DFT results

We ran isotropic Eliashberg theory in PBEsol on cubic Sc₃PbC (Pm-3m) and found that its superconducting transition temperature from isotropic Eliashberg theory is 0.0 K.

When AuSiP (R3m) is calculated with r²SCAN+D4, the density is 7.07 g/cc and the energy relative to competing phases is -111 meV atom⁻¹.